First-principles data

## stannite-type Cu2CdSiTe4, (101) surface, outermost layer half a plane of Cd, subsurface Te
r²SCAN+rVV10 results
surface energy: 0.58 J/m²

## BaB2Se4 (Cc, no. 9), native Se interstitial, at the allowed chemical potentials that minimize its formation energy
r²SCAN+rVV10 with HSE06 band edges results
formation energy with Fermi level at valence band top (charge +2): -0.17 eV
formation energy with Fermi level at valence band top (charge +1): 0.55 eV
formation energy with Fermi level at valence band top (charge 0): 0.87 eV
formation energy with Fermi level at valence band top (charge -1): 3.02 eV
formation energy with Fermi level at valence band top (charge -2): 5.42 eV

## Cu2InAlTe4 (I-4, no. 82), F-on-Te substitution
r²SCAN+rVV10 with HSE06 band edges results
remark: further charges may be stable
transition level above valence band (+1/-1): 0.53 eV
transition level below conduction band (+1/-1): 1.02 eV

## Ca0.25Ba0.75F2 (Pnma), random alloy
HSE06 hybrid DFT results
calculated band gap with spin-orbit coupling: 8.91 eV